Computed values

Formula	Symmetry	Functional	Modulus of elasticity in shear [GPa]	Elastic modulus (E) [GPa]
Cd2Ge2AsP3	C2	r²SCAN+rVV10	37	94